{"compound": "monoclinic C6Ti5V", "space_group": "C2/m, monoclinic", "system": "interstitial sulfur", "method": "r2SCAN", "remark": "with one C atom pushed out of its site", "V(host + one S atom) − V(host) [Å³]": 17.1}
{"compound": "GaGe2Sb", "space_group": "I-42d", "system": "interstitial S", "method": "r2SCAN+rVV10", "V(host + one S atom) − V(host) [Å³]": 23.9, "change in total magnetic moment of the cell on adding one S atom [Bohr magnetons]": 0.00}
{"compound": "tetragonal GaPt6Ti", "space_group": "P4/mmm, tetragonal", "system": "interstitial sulfur", "method": "r2SCAN", "V(host + one S atom) − V(host) [Å³]": 22.9, "change in total magnetic moment of the cell on adding one S atom [Bohr magnetons]": 0.00}
{"compound": "hexagonal Pd5Sr4Zn3", "space_group": "P-6m2, hexagonal", "system": "interstitial sulfur", "method": "r2SCAN", "remark": "with one Zn atom pushed out of its site", "V(host + one S atom) − V(host) [Å³]": 25.6}
{"compound": "tetragonal Ge3Ta5", "space_group": "I4/mcm, tetragonal", "system": "interstitial sulfur", "method": "r2SCAN", "V(host + one S atom) − V(host) [Å³]": 19.1, "change in total magnetic moment of the cell on adding one S atom [Bohr magnetons]": 0.00}